Calculated properties

Calculations on an In atom (bonded to 6 O; 2.75 Å from the defect) at interstitial H (charge +1; as a hydroxyl; nearest metals Zn at 2.3 Å, In at 2.5 Å, Zn at 2.6 Å, In at 2.6 Å and In at 2.8 Å) in amorphous indium gallium zinc oxide with an atomic ratio of In:Ga:Zn = 2:2:1 with r²SCAN (remark: such values missed their lab check, which had only other elements; a learned potential made the glass) yield a quadrupole coupling C_Q of ¹¹⁵In of -189 MHz and a field-gradient asymmetry η of 0.84.
With LAK on r2SCAN geometries, we obtain for an In atom (bonded to 6 O; 2.55 Å from the defect) at interstitial H (charge -1; as a hydroxyl; nearest metals Zn at 2.1 Å, In at 2.5 Å, In at 2.5 Å, In at 2.6 Å and In at 3.2 Å) in indium zinc oxide (amorphous, 5 In per 1 Zn) (remark: such values missed their lab check, which had only other elements; a learned potential made the glass; it may ionize in a larger cell; metals trap two of the electrons, and in HSE06 such forms are almost never as stable as charge +1) a quadrupole coupling C_Q of ¹¹⁵In of 316 MHz.